| Crystal | Space group | Theory | Remark | Magnetic moment [μB/atom] |
|---|---|---|---|---|
| CNCl | Pmmn | HSE06+D3 | - | 0.00 |
| Al₂GaMnTi₄ | Pmmm, no. 47 | r²SCAN | - | 0.03 |
| MoMgF₈ | P2/c, no. 13 | r2SCAN+rVV10 | - | 0.00 |
| Fe₃MnWGe | Amm2, no. 38 | r2SCAN+rVV10 | the magnetic order is undecided | 0.00 |
| MnO₃ (manganese(VI) oxide) | Ama2, no. 40 | r²SCAN | - | 0.00 |
| Ta₇Ge₄ | C2/m, no. 12 | r²SCAN | - | 0.00 |
| chlorate of potash phase II | - | r²SCAN | - | 0.00 |
| PtCoFe₆ | Pm3̄, no. 200 | r²SCAN | - | 2.37 |
| Ni₃NbSe₅ | P2₁/m, no. 11 | r2SCAN+rVV10 | - | 0.00 |
| H₂Si₂O₃ (hydrogen silsesquioxane) | P321, no. 150 | r²SCAN | - | 0.00 |
| NaNiVF7 | Imma | r2SCAN+U | - | 0.10 |
| NiZn₂O₃ | P3̄m1, no. 164 | HSEsol | the magnetic order is undecided | 0.00 |
| AgCrS₂ (silver chromium disulfide) | P6₃mc, no. 186 | r²SCAN | - | 0.00 |
| PdCr2Se4 | C2/m | r2SCAN+rVV10 | - | 0.00 |
| Te₂Se₂O₃ | P2₁, no. 4 | r2SCAN+rVV10 | - | 0.00 |
| CuNiSi₂ | P3̄m1, no. 164 | r²SCAN | - | 0.00 |
| TiCrPt4 | Pmmm | GGA-PBEsol | - | 0.00 |
| Be₃Pd₂Fe | P4/mmm, no. 123 | r²SCAN | the magnetic order is undecided | 0.38 |
| MnHgF₅ | C2/c, no. 15 | r2SCAN+U+rVV10 | - | 0.00 |
| rutile germania | - | HSE | - | 0.00 |
| Be₂VMg | Pmm2, no. 25 | r²SCAN | - | 0.07 |
| FeP3N6 | Ibam | r2SCAN+rVV10 | - | 0.10 |
| AlLiHO | Cm, no. 8 | r2SCAN+rVV10 | - | 0.00 |
| AgFeO₄Se | Pnma, no. 62 | r2SCAN+U+rVV10 | - | 0.00 |